DFT results

Al3Ti in I4/mmm, free-standing 0.91 nm thick (112) film, D022 structure, 4 atomic layers, 300 K, current along [1-10]
functional: r²SCAN
remark: not checked against measurements; magnetic here, unlike the bulk, perhaps spuriously; functionals differ widely on its moments
ballistic Landauer conductance per unit width at μ − E$_{F}$ = -0.2 eV: 5.32 G₀/nm
ballistic Landauer conductance per unit width at μ − E$_{F}$ = -0.1 eV: 4.35 G₀/nm
ballistic Landauer conductance per unit width at μ − E$_{F}$ = +0.1 eV: 4.38 G₀/nm
ballistic Landauer conductance per unit width at μ − E$_{F}$ = +0.2 eV: 4.37 G₀/nm

hexagonal TaSi$_{2}$ in P6$_{2}$22, no. 180, unsupported 1.2-nm-thick nanosheet with (10$\bar{1}$0) faces, made, 17 atomic planes thick, silicon outermost on each side, initially 0.66 Å from the silicon plane beneath, conduction along [1$\bar{2}$10] at 300 K
functional: PBEsol + non-self-consistent spin-orbit coupling on rescaled r2SCAN geometries
remark: not checked against measurements
ballistic conductance per unit width: 3.70 G₀/nm
ballistic electrical conductance divided by cross-section area: 0.240 ×10¹⁵ S/m²
(G$_{bal}$/A)/(G$_{bal}$/A)_bulk: 0.646
relative conductivity σ/σ$_{bulk}$ (constant-τ approximation, same τ for both): 0.318